Simulation summary

Task: estimate the r2SCAN meta-GGA result for an O atom (bonded to 1 In, 1 Ga and 2 Zn; 2.68 Å from the defect) at an O vacancy holding one H (charge -1; as H on metal; the missing O was bonded to 1 In and 2 Zn; nearest metals Zn at 1.9 Å, In at 2.2 Å, Zn at 2.4 Å, Ga at 3.0 Å and Zn at 3.5 Å) in amorphous InGaZnO4 (a-InGaZnO4) (remark: not checked against measurements; a learned potential made the glass; metals trap two of the electrons, and in HSE06 such forms are almost never as stable as charge +1; without the cell's charged background, about 0.2 eV higher per unit of positive charge; with the core hole its sign may differ).
Answer: initial-state O 1s binding-energy shift (relative to its element's mean in the defect-free film) 0.33 eV and initial-state O 1s binding-energy shift (relative to the same atom without the defect) 0.11 eV